First-principles data

Task: estimate the PET-OMat-S (machine-learned potential) result for a neutral Al-on-Ni antisite in NiCu2Al4 (space group I4/mmm) (28-atom cell, from the pure elements).
Answer: energy of formation 2.2 eV

Task: estimate the DFT-PBEsol result for the (110) surface of Ti5S4 (space group I4/m) (13.2 Å film).
Answer: calculated band gap 0.0 eV